First-principles data

Task: estimate the r2SCAN result for Cu₂F₄O₄Pb₃Sr (Amm2).
Answer: volume 14.9 Å^3/atom

Task: estimate the PBEsol result for the (101) surface plane of ordered LaGa₀.₈Al₀.₂ (P4/mmm) (3.6 Å film).
Answer: surface energy 1.17 J/m2

Task: estimate the MS-B86bl result for a substitutional gold impurity at the platinum site in AlBaCaPt (R3m) (25% Au).
Answer: density of states within about 0.4 eV of the Fermi energy 0.892 states/eV per atom

Q: What does HISS give for the (110) surface plane of Ni₄Pt (I4/m) (4.0 Å film) (remark: doubtful: it includes the strain energy of another functional's geometry)?
A: The surface energy is 1.49 J/m2.

Task: estimate the PBEsol result for Zr3RhCo2Ga3 (P-62m).
Answer: density of states within about 0.2 eV of the Fermi energy 0.672 states/eV per atom, GH 61.30 GPa, Young's modulus E in the Hill approximation 163.5 GPa, c11 256.3 GPa, c12 109.4 GPa and c13 144.2 GPa

Task: estimate the HSE06+D3(BJ) result for a substitutional palladium impurity at the nickel site in O1-nickel dioxide (P-3m1) (1 in 18) (remark: doubtful: it includes the strain energy of another functional's geometry).
Answer: substitution energy 1.63 eV

Task: estimate the HISS result for the (101) surface plane of Ag₄CaZn₂ (I4/mmm) (12.5 Å film).
Answer: density of states within about 0.2 eV of the Fermi energy 0.259 states/eV per atom

Task: estimate the HSEsol result for ordered Cd₀.₅Zn₀.₅SiAs₂ (I-4).
Answer: calculated E_gap 1.79 eV

Q: What does PBEsol give for the (100) surface plane of FGaMoO₄ (P4/nmm) (6.8 Å film)?
A: The electron affinity χ is 4.78 eV.

Q: What does PBEsol give for a neutral missing lanthanum atom in LaMnSi (P4/nmm) (24-atom cell)?
A: The average outward breathing displacement of the defect's nearest neighbours is -0.040 Å and the maximum change in position of a host atom is 0.143 Å.

Task: estimate the r2SCAN+rVV10 result for a substitutional selenium impurity at the tellurium site (next to 3 Sb) in BiSb₂Te₃ (P-3m1) (1 in 24).
Answer: substitution energy -0.12 eV

Task: estimate the MS-B86bl result for a neutral Se-on-Co antisite in MnCo3Se4 (P-43m) (32-atom cell, from the pure elements) (remark: doubtful: it includes the strain energy of another functional's geometry).
Answer: formation energy E_f 0.74 eV

Q: What does PBEsol give for the (110) surface of AuGeP2 (I-42d) (5.9 Å film)?
A: The work function Φ is 5.05 eV.

Q: What does PET-OMAD-S (machine-learned potential) give for RbNaSe (P4/nmm)?
A: The bulk modulus is 20 GPa.

Q: What does vdW-DF-cx give for a neutral Se-on-Sn antisite (site 2 of 2) in Ta2Sn3Se10 (P-1) (30-atom cell)?
A: The density of states within about 0.4 eV of the Fermi energy is 0.267 states/eV per atom.

Q: What does r2SCAN give for a neutral lanthanum antisite on the aluminum site in AlCu₃La₂ (P6₃/mmc) (36-atom cell)?
A: The density of states within about 0.4 eV of the Fermi energy is 0.597 states/eV per atom.

Q: What does r2SCAN+rVV10 give for Ru substituting for Fe in ScFeCo2Sb2 (Pmn21) (1 in 4) (remark: doubtful: it includes the strain energy of another functional's geometry)?
A: The substitution energy is 0.01 eV.

Q: What does LDA give for the (001) surface plane of TiV (P4/nmm) (12.9 Å film)?
A: The work function Φ is 3.72 eV.

Task: estimate the mTASK result for a substitutional iron impurity at the cobalt site (site 1 of 2) in Ca₂Co₃O₈ (C2/m) (1 in 6).
Answer: density of states within about 0.4 eV of the Fermi energy 0.221 states/eV per atom, spin polarization near the Fermi level -36.48 %, net spin magnetization integrated over the cell 22.99 Bohr magnetons and largest local spin magnetic moment μ_spin 3.281 Bohr magnetons

Task: estimate the r2SCAN result for As substituting for Si in akimotoite (MgSiO3) (R-3) (1 in 8).
Answer: net spin magnetization integrated over the cell 1 Bohr magnetons and largest local spin magnetic moment μ_spin 0.244 Bohr magnetons

Task: estimate the r2SCAN result for the (001) surface plane of AuBaGa₂ (Cmcm) (14.4 Å film).
Answer: work function Φ 3.12 eV

Task: estimate the HSE06 result for the (11-20) surface plane of Cl₆CoLiRb₂ (P-3m1) (6.8 Å film).
Answer: calculated E_gap 3.63 eV

Task: estimate the HSE06 result for CuP₄ (P2₁/c).
Answer: calculated E_gap 0.00 eV

Q: What does LDA give for the (100) surface plane of ordered Hg₀.₄Zn₀.₆Te (I-4m2) (6.6 Å film)?
A: The electron affinity χ is 3.75 eV.

Task: estimate the PBEsol result for Ir₅Sc₄Ti (P4/mmm) (remark: doubtful).
Answer: density of states within about 0.2 eV of the Fermi energy 0.434 states/eV per atom

Task: estimate the PBEsol result for a film, in (001) orientation, of C₅Hf₄V (about 11 Å thick ({100} on the underlying cubic axes), with Ge for the outermost C).
Answer: density of states within about 0.2 eV of the Fermi energy 0.525 states/eV per atom

Task: estimate the HSE06 result for AgCuF₆ (R-3).
Answer: calculated E_gap 2.40 eV

Q: What does r2SCAN+D4 give for the (10-10) surface plane of F₆MgZn₂ (P-31m) (17.7 Å film)?
A: The electron affinity χ is 2.87 eV.

Task: estimate the HSE06 result for the (10-10) surface plane of Al₂As₃Ga (P6₃mc) (10.4 Å film).
Answer: calculated minimum direct band gap 1.933 eV

Task: estimate the r2SCAN result for a substitutional zirconium impurity at the tantalum site (site 2 of 4) in C₅Ta₄V₅W (P3m1) (8.33% Zr).
Answer: density of states within about 0.4 eV of the Fermi energy 0.444 states/eV per atom

Q: What does r2SCAN+SOC give for the (11-20) surface plane of AlLaSi₂ (P-3m1) (4.2 Å film) (remark: doubtful: it includes the strain energy of another functional's geometry)?
A: The surface energy is 1.02 J/m2.

Q: What does SevenNet-l3i5 (machine-learned potential) give for Mg3La3Pd2In (P-62m)?
A: The bulk modulus is 54 GPa.